Simulation summary

MgTe (magnesium telluride) in P6422, (10-10) surface, slab thickness = 6.5 Å
functional: r2SCAN
calculated band gap: 2.39 eV
measured: bulk MgTe (phase not stated): band gap = 3.5 eV (approximate value)

(010) LiB2C4 surface in Amm2, slab thickness = 11.8 Å
functional: PBEsol+D3
electronic density of states near the Fermi level (within about 0.2 eV): 0.432 states/eV per atom

(11-20) Mg2SrN2 surface in P-3m1, slab thickness = 3.6 Å
functional: PBE
CBM depth below vacuum: 2.64 eV

(10-10) PtCrTe4 surface in P-3m1, slab thickness = 10.3 Å
functional: PET-OMat-S (machine-learned potential)
surface energy: 0.54 J/m2